{"compound": "KNbO2F2", "space_group": "Cmc21, orthorhombic", "method": "HSE06 hybrid DFT", "computed smallest valence-to-conduction band separation at the same k-point [eV]": 4.44}